With r2SCAN meta-GGA, we obtain for the Si_Ru + N_i defect complex in ruthenium metal (space group P63/mmc, no. 194) (96-site supercell, 4.50 Å apart, sharing 1 host neighbour, N beside 6 Ru) a d_min(N-Ru) of 1.99 Å.